Computed values

[RPBE//r2SCAN+rVV10] hydroxylated α-cristobalite SiO2(101) (single silanols, 4.9 OH/nm²), reaction O-H* + GeCl4 + pyridine → O-GeCl3* + pyridine·HCl (first ligand exchange), in-plane supercell area of 1.63 nm² (remark: r2SCAN+rVV10 missed its lab check on barriers): E_a (from the adsorbed state) = 0.67 eV, transition state energy E_TS referenced to the non-interacting reactants = 0.80 eV, reverse barrier from an intermediate = 0.72 eV, overall energy barrier including desorption (largest rise from any state to a subsequent one) = 0.80 eV
[HSE06-D3(BJ)//r2SCAN+rVV10] (2×1) phase of Cl-covered Ge(001), reaction SiH2Cl2(g) + Cl* → H* + SiHCl3(g) (exchange with a surface group; the two bonds swap partners) at a surface Ge atom, A = 2.56 nm² per surface cell (remark: not checked against measurements): activation barrier from the adsorbed state = 1.31 eV, relative energy of the transition state (zero = separated reactants) = 0.99 eV, backward barrier from the adsorbed products = 1.50 eV, overall energy barrier including desorption (largest rise from any state to a later one) = 1.31 eV